Calculations on TlGeSbI6 (P312) with PET-OMat-S (machine-learned potential) yield an elastic stiffness coefficient c44 of 5.39 GPa, a Voigt-Reuss-Hill Poisson ratio ν_VRH of 0.309, a longitudinal wave speed c_L in a polycrystal of 1.988 km s⁻¹, a S-wave velocity of the polycrystalline material of 1.044 km s⁻¹ and an elastic Debye temperature θ_D of 97.39 K. Calculations on orthorhombic Sr2IrPtC2 (Pmmm, No. 47) with HISS yield a calculated band-gap energy of 0.00 eV.